Relaxed structures from a DFT study of Na on Al's site at the threading mixed (a+c) dislocation in AlN (P63mc)

They can include metastable forms and reference structures, such as a clean host or a free molecule. Learned potentials proposed many of the starting structures, and made any amorphous part.

The defect in the dipole's cell (Al335N336Na), relaxed in r2SCAN:
672
Lattice="18.421 -18.8895 1.8583 18.7425 18.8895 -2.6399 0 0 9.9566" pbc="T T T"
N 21.311 8.982 -1.516
N 16.702 11.744 -1.478
N 22.889 11.655 -1.542
N 19.827 11.695 -1.429
N 15.289 14.504 -1.383
Al 27.494 7.249 -1.35
N 18.458 14.413 -1.264
N 21.547 14.374 -1.289
Al 25.937 9.854 -1.249
Al 13.497 9.947 -1.146
Al 26.052 4.588 -0.968
Al 15.109 7.206 -0.994
Al 24.433 7.212 -1.048
Al 22.872 9.872 -0.988
Al 24.457 12.519 -1.016
N 17.293 17.14 -0.995
N 20.376 17.094 -0.996
Al 18.257 7.215 -0.876
Al 21.365 7.203 -0.893
Al 16.652 9.922 -0.941
Al 19.784 9.894 -0.888
Al 15.136 12.658 -0.943
Al 16.832 4.516 -0.788
Al 19.953 4.519 -0.752
Al 23.026 4.524 -0.809
Al 18.297 12.596 -0.804
Al 21.401 12.568 -0.825
Al 34.499 0.986 -0.676
Al 31.447 1.275 -0.661
Al 27.884 2.08 -0.714
Al 18.68 1.819 -0.565
Al 21.767 1.82 -0.58
Al 24.844 1.855 -0.639
Al 16.945 15.322 -0.624
Al 20.059 15.281 -0.592
Al 29.575 -0.409 -0.529
Al 23.591 -0.878 -0.36
Al 26.665 -0.794 -0.364
Al 18.891 18.007 -0.302
Al 25.463 -3.557 -0.09
Al 9.436 0.452 -0.076
Al 33.346 3.728 -0.093
N 30.398 -4.271 -0.007
Al 6.546 0.776 0.044
Al 3.49 0.866 0.042
N 7.093 4.419 -0.025
N 31.752 4.609 -0.046
Al 28.664 -3.434 0.131
Al 27.198 -6.229 0.196
Al 13.178 -3.685 0.235
N 28.908 4.648 0.349
N 8.837 7.109 0.302
Al 5.425 3.54 0.371
N 10.372 4.276 0.479
N 27.444 7.247 0.533
N 10.41 9.929 0.465
Al 30.36 -6.12 0.556
N 8.709 -4.666 0.635
Al 8.616 3.435 0.595
N 25.899 9.875 0.637
Al 11.765 -6.376 0.71
Al 7.195 6.212 0.693
N 11.965 7.123 0.658
N 7.167 -7.281 0.801
Al 30.413 3.806 0.774
N 24.413 7.208 0.839
N 13.52 9.952 0.771
N 32.61 -1.594 0.873
N 26.053 4.557 0.919
Al 29.021 6.387 0.939
N 15.125 7.195 0.919
N 22.85 9.885 0.904
N 24.41 12.556 0.872
Al 10.245 -9.008 0.99
Al 10.268 -3.885 1.002
N 13.677 4.413 0.969
Al 10.362 6.128 1.043
N 18.267 7.208 1.028
N 21.364 7.198 1.003
N 16.662 9.925 0.966
N 19.778 9.901 1.012
N 15.154 12.673 0.968
Al 32.212 -3.418 1.074
N 16.853 4.496 1.12
N 19.972 4.505 1.149
N 23.04 4.508 1.083
Al 27.476 9.008 1.075
N 18.285 12.612 1.099
N 21.37 12.592 1.071
Al 8.737 -6.414 1.21
N 5.813 -4.58 1.165
N 34.515 1.009 1.214
N 31.46 1.347 1.224
N 27.935 1.993 1.176
Al 11.938 8.978 1.202
N 29.539 -0.491 1.342
N 12.501 1.61 1.332
N 15.606 1.762 1.321
N 18.703 1.8 1.337
N 21.791 1.802 1.321
N 24.867 1.825 1.256
N 16.908 15.341 1.28
N 20.01 15.314 1.309
Al 13.554 6.26 1.423
Al 25.98 6.354 1.363
Al 24.408 8.985 1.394
Al 13.517 11.788 1.364
N 7.786 -1.971 1.494
N 20.529 -0.908 1.547
N 23.611 -0.899 1.54
N 26.673 -0.833 1.528
Al 12.162 3.438 1.545
Al 27.637 3.79 1.52
Al 15.074 9.024 1.464
Al 22.907 11.65 1.546
N 4.716 -1.84 1.593
N 11.317 -1.333 1.633
N 14.353 -0.997 1.639
N 17.442 -0.92 1.577
Al 34.251 -0.82 1.565
Al 16.712 6.315 1.606
Al 22.927 6.307 1.574
Al 18.219 9.013 1.588
Al 21.331 8.988 1.567
Al 16.69 11.726 1.592
Al 19.826 11.682 1.65
N 18.845 18.044 1.597
N 22.317 -14.385 1.689
N 19.188 -14.337 1.683
Al 7.375 -3.751 1.727
N 22.352 -3.618 1.747
Al 31.303 -0.521 1.732
Al 15.321 3.582 1.725
Al 24.606 3.633 1.682
Al 19.837 6.312 1.65
Al 15.258 14.456 1.678
N 16.071 -14.29 1.793
N 20.927 -11.685 1.85
N 19.25 -3.614 1.761
N 25.487 -3.587 1.818
N 9.411 0.484 1.786
Al 18.448 3.613 1.79
Al 21.545 3.611 1.777
N 33.463 3.749 1.792
Al 18.439 14.381 1.809
Al 21.535 14.352 1.793
Al 18.836 -17.98 1.915
N 24.08 -11.73 1.921
N 17.82 -11.65 1.932
N 19.43 -8.992 1.945
N 22.552 -9.016 1.929
N 20.944 -6.316 1.877
N 24.072 -6.316 1.923
N 16.177 -3.635 1.867
N 6.555 0.815 1.934
N 3.51 0.892 1.94
Al 26.47 0.999 1.901
N 17.846 -6.308 1.959
Al 4.384 -3.649 1.973
N 28.678 -3.45 2.028
Al 14.127 0.831 2.014
Al 17.197 0.896 2
Al 20.282 0.905 1.991
Al 23.372 0.917 1.964
Al 29.587 1.415 1.953
Al 33.073 1.971 1.986
N 16.341 -8.981 2.12
N 25.699 -9.017 2.059
N 27.225 -6.246 2.106
N 13.153 -3.76 2.103
Al 17.28 17.094 2.073
Al 20.355 17.066 2.08
Al 20.718 -15.293 2.179
Al 17.623 -15.247 2.214
N 14.729 -11.619 2.214
N 14.779 -6.342 2.182
Al 19.021 -1.804 2.218
Al 22.106 -1.801 2.2
Al 25.199 -1.759 2.217
Al 28.297 -1.606 2.215
Al 11.17 0.52 2.176
Al 15.948 -1.827 2.288
Al 9.481 -1.488 2.33
Al 6.335 -1.02 2.27
Al 3.232 -0.928 2.317
N 5.454 3.573 2.278
Al 19.361 -12.579 2.414
Al 22.47 -12.614 2.405
N 13.261 -8.972 2.44
Al 20.82 -4.507 2.384
Al 23.943 -4.494 2.413
Al 12.897 -1.971 2.397
Al 20.982 -9.901 2.497
Al 19.407 -7.201 2.519
Al 22.511 -7.209 2.495
N 30.408 -6.122 2.479
Al 17.743 -4.508 2.456
N 8.632 3.437 2.485
N 30.409 3.577 2.534
Al 16.284 -12.536 2.568
Al 17.895 -9.883 2.595
Al 24.108 -9.924 2.551
Al 25.654 -7.186 2.606
N 11.714 -6.344 2.59
Al 27.125 -4.398 2.563
Al 8.188 1.593 2.642
Al 5.108 1.743 2.64
Al 2.028 1.803 2.628
N 7.226 6.23 2.603
N 11.698 -11.588 2.683
Al 16.345 -7.206 2.687
Al 14.719 -4.555 2.653
Al 31.95 4.607 2.652
Al 27.248 -9.939 2.752
N 10.143 -3.663 2.772
N 28.99 6.255 2.842
Al 14.83 -9.866 2.856
N 10.195 -8.991 2.87
Al 28.802 -7.11 2.871
Al 13.247 -12.5 3.03
Al 13.296 -7.213 3.007
N 32.168 -3.43 2.96
Al 7.1 4.378 3.038
N 10.419 6.13 2.966
N 27.437 8.95 2.957
N 8.684 -6.363 3.088
Al 11.703 -4.558 3.104
Al 30.431 -4.287 3.077
N 11.973 8.967 3.119
N 25.938 6.313 3.244
Al 11.782 -9.851 3.267
N 13.583 6.246 3.334
N 24.373 8.962 3.282
N 13.542 11.798 3.281
N 12.142 3.45 3.436
N 27.604 3.718 3.418
Al 8.808 7.094 3.363
N 15.092 9.023 3.375
N 22.891 11.652 3.436
Al 10.26 -7.248 3.458
N 34.219 -0.795 3.458
N 16.709 6.302 3.512
N 22.894 6.281 3.469
N 18.217 9.013 3.492
N 21.313 8.98 3.463
Al 10.382 9.92 3.527
N 16.7 11.747 3.501
N 19.828 11.693 3.549
N 7.277 -3.667 3.594
N 31.274 -0.55 3.609
N 15.3 3.562 3.632
N 24.566 3.592 3.572
Al 10.422 4.301 3.566
N 19.816 6.295 3.551
Al 27.525 7.195 3.611
N 15.282 14.518 3.598
N 18.418 3.589 3.693
N 21.506 3.581 3.676
Al 29.265 4.515 3.658
Al 11.948 7.131 3.718
Al 25.948 9.838 3.726
N 18.461 14.408 3.714
N 21.549 14.372 3.688
N 18.853 -17.953 3.815
Al 8.831 -4.627 3.752
N 26.412 0.951 3.796
N 29.508 1.296 3.83
N 33.045 1.98 3.849
Al 13.497 9.948 3.832
Al 7.218 -7.262 3.899
N 4.318 -3.604 3.865
N 14.101 0.798 3.91
N 17.162 0.864 3.9
N 20.239 0.873 3.892
N 23.323 0.88 3.866
Al 24.442 7.208 3.933
Al 32.625 -1.663 3.952
Al 13.655 4.454 4.03
Al 26.075 4.588 3.993
Al 15.11 7.206 3.984
Al 16.651 9.923 4.037
Al 22.877 9.869 3.99
Al 24.462 12.513 3.962
Al 15.133 12.664 4.035
N 17.3 17.124 3.977
N 20.38 17.09 3.982
N 20.755 -15.27 4.081
N 17.688 -15.223 4.111
N 18.981 -1.835 4.117
N 22.068 -1.833 4.101
N 25.165 -1.799 4.118
N 28.251 -1.684 4.121
N 11.152 0.551 4.052
Al 18.258 7.215 4.103
Al 21.368 7.201 4.086
Al 19.786 9.892 4.091
N 15.907 -1.864 4.184
N 9.422 -1.379 4.232
N 6.277 -0.966 4.174
N 3.178 -0.883 4.218
Al 31.389 1.232 4.202
Al 16.833 4.516 4.19
Al 19.957 4.519 4.226
Al 23.04 4.52 4.166
Al 18.298 12.593 4.176
Al 21.403 12.566 4.153
N 19.376 -12.555 4.312
N 22.489 -12.59 4.309
Al 5.828 -4.602 4.262
N 17.703 -4.532 4.349
N 20.792 -4.527 4.284
N 23.928 -4.515 4.32
N 12.878 -2.026 4.276
Al 34.512 0.935 4.289
Al 24.838 1.851 4.341
Al 27.87 2.015 4.254
N 20.983 -9.889 4.397
N 19.386 -7.204 4.415
N 22.505 -7.213 4.399
Al 12.501 1.674 4.402
Al 15.589 1.791 4.396
Al 18.679 1.819 4.413
Al 21.764 1.819 4.399
Al 16.949 15.315 4.355
Al 20.06 15.278 4.386
Al 17.374 -17.027 4.522
N 16.305 -12.494 4.455
N 17.884 -9.864 4.487
N 24.122 -9.918 4.459
N 25.666 -7.198 4.52
N 14.657 -4.589 4.538
N 27.123 -4.437 4.481
Al 29.562 -0.488 4.478
N 8.138 1.657 4.534
N 1.985 1.843 4.527
N 5.067 1.79 4.539
N 31.924 4.667 4.518
N 16.305 -7.211 4.575
Al 7.735 -2.044 4.593
Al 20.506 -0.89 4.624
Al 23.587 -0.878 4.618
Al 26.652 -0.797 4.615
Al 33.541 3.698 4.587
N 14.802 -9.855 4.742
N 27.278 -9.948 4.67
Al 4.687 -1.872 4.671
Al 11.286 -1.216 4.728
Al 14.338 -0.957 4.714
Al 17.424 -0.897 4.654
Al 18.895 18.002 4.673
Al 19.257 -14.368 4.763
Al 22.348 -14.413 4.762
N 28.836 -7.126 4.79
Al 19.235 -3.597 4.839
Al 22.33 -3.6 4.82
Al 16.271 -14.28 4.899
N 13.249 -12.477 4.898
Al 20.948 -11.694 4.928
N 13.238 -7.241 4.893
Al 25.459 -3.561 4.887
Al 9.437 0.452 4.903
Al 17.87 -11.651 5.017
Al 24.077 -11.743 4.99
Al 19.443 -8.986 5.026
Al 22.547 -9.013 5.003
Al 17.851 -6.295 5.042
Al 20.936 -6.303 4.955
Al 24.053 -6.302 4.995
N 11.618 -4.64 4.973
N 30.391 -4.27 4.971
Al 16.174 -3.611 4.952
Al 6.547 0.776 5.022
Al 3.492 0.864 5.019
N 7.098 4.419 4.954
N 11.734 -9.885 5.147
Al 25.679 -9.019 5.126
Al 28.647 -3.451 5.109
Al 16.369 -8.977 5.201
Al 27.194 -6.236 5.176
Al 13.177 -3.688 5.215
Al 14.824 -11.625 5.304
N 10.201 -7.288 5.338
Al 14.799 -6.326 5.277
N 8.839 7.109 5.281
Al 5.434 3.539 5.351
N 10.411 9.93 5.443
Al 13.31 -8.996 5.538
Al 30.359 -6.119 5.534
N 10.374 4.276 5.458
N 27.47 7.205 5.492
N 8.711 -4.676 5.613
Al 8.619 3.435 5.574
N 11.966 7.123 5.636
N 25.907 9.863 5.611
Al 11.767 -6.383 5.69
N 29.103 4.524 5.654
Al 7.198 6.213 5.672
N 13.521 9.953 5.749
Al 11.789 -11.635 5.767
N 7.172 -7.291 5.78
Al 31.415 3.486 5.837
N 24.424 7.205 5.821
N 24.413 12.551 5.849
N 32.607 -1.557 5.869
N 13.678 4.414 5.948
N 26.039 4.561 5.865
N 15.125 7.196 5.897
N 16.662 9.928 5.944
N 22.853 9.883 5.882
N 15.152 12.68 5.945
Al 10.262 -9.031 5.973
Al 10.269 -3.893 5.98
Al 10.363 6.129 6.022
Al 29.069 6.399 5.95
N 18.268 7.209 6.006
N 21.367 7.199 5.981
Al 27.484 8.984 6.038
N 19.779 9.902 5.99
N 21.371 12.592 6.049
N 5.815 -4.584 6.143
Al 32.207 -3.396 6.062
N 31.44 1.524 6.149
N 27.851 1.925 6.114
N 16.853 4.496 6.098
N 19.972 4.506 6.126
N 23.04 4.507 6.059
N 18.283 12.617 6.078
Al 8.743 -6.425 6.188
N 34.557 0.953 6.191
N 24.853 1.824 6.243
Al 11.938 8.979 6.18
N 29.552 -0.445 6.346
N 12.5 1.611 6.31
N 15.606 1.762 6.3
N 18.701 1.801 6.316
N 21.785 1.802 6.3
Al 25.994 6.343 6.341
Al 13.517 11.79 6.342
N 20.01 15.315 6.287
N 16.904 15.355 6.26
N 17.327 -16.994 6.425
N 33.361 3.645 6.439
Al 27.565 3.696 6.439
Al 13.555 6.26 6.402
Al 15.075 9.025 6.442
Al 24.413 8.982 6.372
N 7.788 -1.974 6.472
N 20.528 -0.908 6.525
N 23.609 -0.901 6.518
N 26.663 -0.84 6.509
Al 12.162 3.438 6.523
Al 22.93 6.306 6.549
Al 21.332 8.988 6.544
Al 22.909 11.649 6.524
N 4.717 -1.842 6.572
N 11.318 -1.332 6.612
N 14.352 -0.997 6.617
N 17.441 -0.919 6.555
Al 34.267 -0.848 6.561
Al 16.713 6.316 6.584
Al 19.838 6.312 6.628
Al 18.219 9.014 6.566
Al 16.688 11.729 6.57
Al 19.826 11.684 6.628
N 18.843 18.047 6.573
N 22.332 -14.384 6.668
N 19.234 -14.336 6.663
Al 7.377 -3.756 6.704
N 19.25 -3.614 6.739
N 22.352 -3.618 6.725
Al 31.306 -0.454 6.72
Al 15.32 3.582 6.703
Al 24.603 3.635 6.666
Al 15.257 14.463 6.659
N 16.26 -14.223 6.765
N 20.939 -11.681 6.828
N 16.176 -3.635 6.845
N 25.485 -3.591 6.795
N 9.411 0.483 6.765
Al 29.533 1.526 6.838
Al 18.448 3.613 6.768
Al 21.544 3.612 6.754
N 29.943 3.844 6.843
Al 18.436 14.388 6.789
Al 21.535 14.352 6.772
Al 18.841 -17.984 6.884
N 24.085 -11.729 6.9
N 17.848 -11.63 6.911
N 19.437 -8.985 6.923
N 22.555 -9.014 6.907
N 17.847 -6.306 6.936
N 20.946 -6.314 6.856
N 24.073 -6.316 6.901
N 6.556 0.815 6.912
N 3.512 0.892 6.918
Al 23.362 0.915 6.943
Al 26.444 0.981 6.899
N 25.701 -9.016 7.038
Al 4.386 -3.651 6.951
N 28.677 -3.441 7.007
Al 14.127 0.831 6.993
Al 17.196 0.896 6.979
Al 20.279 0.905 6.97
Al 33.175 1.933 6.955
N 16.345 -8.975 7.091
N 27.226 -6.243 7.087
N 13.151 -3.761 7.081
Al 17.274 17.113 7.061
Al 20.352 17.068 7.057
Al 17.703 -15.255 7.23
Al 20.744 -15.296 7.163
N 14.776 -11.601 7.18
N 14.777 -6.343 7.161
Al 19.02 -1.804 7.197
Al 22.105 -1.802 7.178
Al 25.196 -1.767 7.196
Al 28.302 -1.591 7.185
Al 6.337 -1.022 7.248
Al 11.17 0.52 7.155
Al 15.948 -1.827 7.266
Al 9.483 -1.492 7.309
Al 3.234 -0.928 7.295
N 5.449 3.574 7.259
Al 19.378 -12.575 7.393
Al 22.477 -12.612 7.385
N 13.263 -8.98 7.422
Al 17.744 -4.506 7.433
Al 20.82 -4.506 7.362
Al 23.942 -4.496 7.391
Al 12.897 -1.972 7.375
Al 20.987 -9.898 7.476
Al 24.11 -9.923 7.53
Al 19.409 -7.197 7.498
Al 22.512 -7.208 7.474
N 30.408 -6.119 7.457
Al 27.126 -4.393 7.541
N 8.63 3.437 7.464
Al 16.327 -12.511 7.572
N 11.699 -11.609 7.62
Al 17.903 -9.871 7.574
Al 25.655 -7.184 7.585
N 11.712 -6.347 7.568
Al 14.718 -4.555 7.632
Al 8.188 1.593 7.621
Al 5.108 1.743 7.619
Al 2.032 1.801 7.609
N 7.225 6.231 7.582
Al 27.249 -9.938 7.731
Al 16.346 -7.203 7.664
N 10.142 -3.664 7.749
Al 14.841 -9.859 7.846
N 10.207 -9.005 7.849
Al 28.803 -7.108 7.849
N 28.966 6.392 7.81
N 32.163 -3.411 7.943
Na 31.945 4.623 7.87
N 10.419 6.13 7.945
N 27.417 8.977 7.925
Al 13.291 -12.495 7.982
Al 13.295 -7.217 7.987
Al 7.097 4.379 8.016
N 8.687 -6.368 8.065
Al 11.703 -4.56 8.083
Al 30.429 -4.285 8.054
N 11.973 8.967 8.097
N 25.936 6.316 8.231
Al 11.794 -9.877 8.255
N 27.481 3.675 8.285
N 13.583 6.246 8.312
Al 8.808 7.095 8.341
N 24.369 8.967 8.262
N 13.542 11.797 8.259
Al 10.262 -7.258 8.437
N 12.142 3.451 8.415
Al 29.026 4.657 8.433
N 22.889 6.282 8.444
N 15.092 9.023 8.353
N 34.211 -0.768 8.452
Al 10.421 4.302 8.544
N 16.708 6.302 8.49
N 19.814 6.295 8.528
N 18.217 9.012 8.47
Al 10.382 9.921 8.505
N 7.277 -3.67 8.57
N 31.297 -0.467 8.579
N 15.299 3.562 8.61
N 24.545 3.598 8.56
Al 8.831 -4.631 8.73
N 18.416 3.589 8.671
N 21.499 3.58 8.653
Al 11.947 7.131 8.696
N 18.867 -17.958 8.785
N 4.319 -3.606 8.843
N 23.329 0.88 8.844
N 26.445 0.962 8.804
N 29.595 1.497 8.771
N 33.042 2.083 8.824
Al 7.223 -7.271 8.875
Al 32.609 -1.641 8.928
N 14.101 0.799 8.888
N 17.163 0.864 8.878
N 20.241 0.873 8.871
N 11.152 0.552 9.03
Al 13.654 4.454 9.009
N 20.738 -15.269 9.067
N 17.64 -15.234 9.124
N 18.982 -1.834 9.096
N 22.071 -1.832 9.08
N 25.173 -1.795 9.098
N 28.276 -1.633 9.075
Al 5.829 -4.605 9.239
N 15.909 -1.863 9.162
N 9.423 -1.381 9.21
N 6.277 -0.967 9.151
N 3.177 -0.883 9.196
N 19.365 -12.56 9.29
N 22.485 -12.59 9.288
N 17.705 -4.529 9.327
N 20.793 -4.527 9.263
N 23.931 -4.513 9.299
N 12.879 -2.024 9.254
N 20.982 -9.892 9.376
N 24.122 -9.917 9.438
N 19.386 -7.206 9.395
N 22.506 -7.213 9.378
Al 12.501 1.674 9.38
Al 15.589 1.792 9.374
Al 17.394 -17.051 9.504
N 16.279 -12.525 9.456
N 17.882 -9.873 9.467
N 25.668 -7.194 9.499
N 14.659 -4.584 9.516
N 27.133 -4.421 9.459
N 8.137 1.657 9.512
N 1.98 1.842 9.508
N 5.065 1.789 9.518
N 27.278 -9.947 9.648
N 16.311 -7.203 9.552
Al 7.735 -2.047 9.571
Al 4.687 -1.872 9.648
Al 17.425 -0.896 9.632
Al 20.508 -0.89 9.602
Al 19.223 -14.369 9.748
Al 22.338 -14.413 9.742
N 14.822 -9.822 9.729
Al 11.287 -1.215 9.706
Al 14.339 -0.956 9.692
Al 16.105 -14.337 9.837
N 13.215 -12.308 9.792
N 28.837 -7.125 9.768
Al 19.237 -3.596 9.818
Al 22.331 -3.6 9.799
Al 20.94 -11.698 9.906
N 13.238 -7.227 9.869
Al 20.936 -6.304 9.933
Al 16.176 -3.609 9.93
Al 17.85 -11.669 9.998
Al 24.074 -11.743 9.968
Al 19.441 -8.992 10.004
Al 22.546 -9.014 9.982
Al 17.855 -6.291 10.02
Al 24.054 -6.301 9.974
N 11.617 -4.633 9.952
N 11.716 -9.839 10.135
Al 25.679 -9.017 10.104
Al 16.38 -8.966 10.186
Al 14.787 -11.607 10.269
N 10.194 -7.269 10.316
Al 14.802 -6.322 10.253
Al 13.31 -8.981 10.51
Al 11.816 -11.591 10.751
N 17.326 -17.002 11.399
